Simulation summary

dizinc stannate (Zn2SnO4) (P4122, no. 91), La substituting for Sn by DD-RSH-CAM => distance from the La atom to its nearest neighbour, O (charge +1) 2.31 Å, displacement of the La atom from the lattice site (charge +1) 0.16 Å, distance from the La atom to its nearest neighbour, O (charge 0) 2.23 Å, displacement of the La atom from the lattice site (charge 0) 0.21 Å, distance from the La atom to its nearest neighbour, O (charge -1) 2.25 Å, displacement of the La atom from the lattice site (charge -1) 0.24 Å